Simulation summary

Formula; System; Functional; Remark; Result
an O vacancy with added S near the interface of amorphous Al2O3 on amorphous In3GaZn2O8; 0.4 Å into the amorphous In3GaZn2O8 from interface 1; DFT-r2SCAN; "one site in one model; a lower structure may be missing; the passivant doesn't stay bonded at the defect; includes a wider rearrangement of the stack; an unsure charge correction; its depth differs with its charge; not checked against measurements"; "passivation energy ΔE_pass relative to solid orthorhombic S8 (negative = exothermic), E_F at midgap of amorphous In3GaZn2O8 -1.09 eV; ΔE for passivation by H2S with H2 released, negative if exothermic, E_F at mid-gap of a-In3GaZn2O8 -0.81 eV"
S-decorated O vacancy near the interface of amorphous Al2O3 on amorphous InGaZnO4; d_int = 0.2 Å (in a-InGaZnO4, from interface #1); HISS; "one site in one model; a lower structure may be missing; the passivant doesn't stay bonded at the defect; includes a wider rearrangement of the stack; an unsure charge correction; its depth differs with its charge; not checked against measurements"; "passivation energy ΔE_pass relative to solid orthorhombic S8 (negative = exothermic), E_F at midgap of amorphous InGaZnO4 -2.79 eV; ΔE for passivation by H2S with H2 released, negative if exothermic, E_F at mid-gap of a-InGaZnO4 -2.29 eV"
V_O+S near the SiO2/Si0.75Ge0.25(001) interface, with the Si0.75Ge0.25 strained to Si; located in Si0.75Ge0.25, interface 1 at a distance of 0.3 Å; DFT-r2SCAN; "one site in one model; not checked against measurements"; "passivation reaction energy (negative if exothermic) exchanging atoms with orthorhombic S8 (Fermi level at mid-gap of Si0.75Ge0.25) -1.94 eV; passivation reaction energy (negative if exothermic) from H2S, releasing H2 (Fermi level at mid-gap of Si0.75Ge0.25) -1.66 eV"